Simulation summary

| Formula | Case | Method | Remark | Total energy relative to the favored structure with 3m site symmetry [eV] | Average bond length around Tl [Å] | Shortest Tl nearest-neighbor distance [Å] | Length of the longest bond between thallium and its nearest neighbours [Å] | Distance of Tl from the ideal lattice position [Å] |
|---|---|---|---|---|---|---|---|---|
| 4H-SiC (P63mc) with Tl on 6.25% of the Si sites (3.0×10²¹ cm⁻³) | periodic array of neutral dopants, site beside 4 C (hexagonal), at the undoped r2SCAN lattice, a competing form, moved to the site beside 4 C (quasi-cubic), site symmetry 3m | r²SCAN | not checked against measurements | 0.10 | 2.135 | 2.116 | 2.141 | 0.09 |